Simulation summary

AcLiPt2Sn2 (P-3m1, no. 164), Mössbauer hyperfine parameters of 119Sn by DFT (r2SCAN) -> isomer shift against CaSnO3 or SnO2 (Sn) 1.74 mm/s, quadrupole splitting (Sn) -0.85 mm/s, field gradient Vzz (Sn) 10.3 ×10²¹ V/m², field gradient's asymmetry (Sn) 0.00
B2CuO6Sn (P-1, no. 2), Mössbauer hyperfine parameters of 119Sn by DFT (r2SCAN) -> isomer shift against CaSnO3 or SnO2 (Sn) 0.05 mm/s, quadrupole splitting (Sn) 0.80 mm/s, field gradient Vzz (Sn) -9.63 ×10²¹ V/m², field gradient's asymmetry (Sn) 0.14